* FeSi-type RhSn: PBEsol (remark: doubtful) D(E) averaged from about 0.2 eV below to about 0.2 eV above EF 0.238 states/eV per atom
* Ba2AgAuBi2 (space group P-6m2): PBE (remark: doubtful) D(E) averaged from about 0.2 eV below to about 0.2 eV above EF 0.053 states/eV per atom
* (001) W3Ge2Si4 surface (space group No. 12), 9.0 Å film: PBE D(E) averaged from about 0.2 eV below to about 0.2 eV above EF 0.506 states/eV per atom
* TiMoS4 (space group No. 6), 2D form, 2 layers: PBEsol D(E) averaged from about 0.2 eV below to about 0.2 eV above EF 0.552 states/eV per atom
* Cr, film with its surfaces parallel to the (001) planes, about 10 Å thick: PBE (remark: doubtful) D(E) averaged from about 0.2 eV below to about 0.2 eV above EF 1.242 states/eV per atom
* romarchite (SnO): LDA D(E) averaged from about 0.2 eV below to about 0.2 eV above EF 0.065 states/eV per atom
* (100) TiVO4 surface (space group No. 65), 9.6 Å film: PBEsol D(E) averaged from about 0.2 eV below to about 0.2 eV above EF 0.335 states/eV per atom, spin polarization near the Fermi level 89.87 %, highest spin moment of any atom 0.950 μB
* (001) B1 ZrN surface, 20.5 Å film: PBEsol D(E) averaged from about 0.2 eV below to about 0.2 eV above EF 0.346 states/eV per atom
* (11-20) NaMoSO surface (space group No. 160), 7.6 Å film: AM05 (remark: doubtful: the cells may differ in a second way, such as a distortion that only some of them made, so their differences needn't come from the stated change) D(E) averaged from about 0.2 eV below to about 0.2 eV above EF 0.352 states/eV per atom
* AuLiGa (space group No. 216): PBE+D3(BJ) D(E) averaged from about 0.2 eV below to about 0.2 eV above EF 0.427 states/eV per atom, mean Fermi velocity ⟨vF⟩ 8.813 10⁵ m/s
* TiTe2 (space group No. 160), 2D form, 1 layer: PBE+SOC D(E) averaged from about 0.2 eV below to about 0.2 eV above EF 0.372 states/eV per atom
* (001) rock-salt TiN surface, 6.3 Å film: PBE D(E) averaged from about 0.2 eV below to about 0.2 eV above EF 0.399 states/eV per atom
* TaMoSe2S2 (space group No. 8): r2SCAN+rVV10 D(E) averaged from about 0.2 eV below to about 0.2 eV above EF 0.462 states/eV per atom
* Ni (space group Fm-3m), (111) surface, 12.2 Å film: LDA D(E) averaged from about 0.2 eV below to about 0.2 eV above EF 1.888 states/eV per atom, spin polarization near the Fermi level -80.95 %, highest spin moment of any atom 0.653 μB
* WVN2 (space group No. 164): PBE D(E) averaged from about 0.2 eV below to about 0.2 eV above EF 0.509 states/eV per atom, mean Fermi velocity ⟨vF⟩ 4.808 10⁵ m/s
* ScNb2VB4 (space group No. 38): RPBE D(E) averaged from about 0.2 eV below to about 0.2 eV above EF 0.468 states/eV per atom
* (010) WTiSi2 surface (space group No. 187), 4.5 Å film: r2SCAN D(E) averaged from about 0.2 eV below to about 0.2 eV above EF 0.910 states/eV per atom
* (11-20) HfSn surface (space group No. 166), 6.4 Å film: PBEsol D(E) averaged from about 0.2 eV below to about 0.2 eV above EF 1.215 states/eV per atom
* (001) MoAl12 surface (space group No. 204), 7.5 Å film: PBE D(E) averaged from about 0.2 eV below to about 0.2 eV above EF 0.389 states/eV per atom
* Mo (space group Im-3m), (001) surface, 4.7 Å film: WC D(E) averaged from about 0.2 eV below to about 0.2 eV above EF 2.253 states/eV per atom
* Cu2NiSn (space group Cmcm): BLYP D(E) averaged from about 0.2 eV below to about 0.2 eV above EF 0.460 states/eV per atom
* SnCuO2 (space group No. 99), 2D form, 4 layers: LDA (remark: doubtful) D(E) averaged from about 0.2 eV below to about 0.2 eV above EF 0.391 states/eV per atom
* HfZrNbN3 (space group No. 156): PBE D(E) averaged from about 0.2 eV below to about 0.2 eV above EF 0.367 states/eV per atom
* HfTaTe4 (space group No. 10), 2D form, 3 layers: rev-vdW-DF2 D(E) averaged from about 0.2 eV below to about 0.2 eV above EF 0.527 states/eV per atom